amorphous In-Ga-Zn oxide (In:Ga:Zn = 4:1:1), O atom (bonded to 3 In and 1 Zn; 3.42 Å from the defect) at an O vacancy with one H 2.6 Å away (charge -1; as H on metal; the missing O was bonded to 3 In and 1 Zn; the metals nearest to the vacant site are Ga at 1.7 Å, In at 1.7 Å, In at 2.5 Å, In at 2.9 Å and Zn at 3.2 Å) / LAK on r2SCAN geometries (remark: such values missed their lab check; a learned potential made the glass; metals trap two of the electrons, and in HSE06 such forms are almost never as stable as charge +1) / quadrupole coupling C_Q of ¹⁷O 2.03 MHz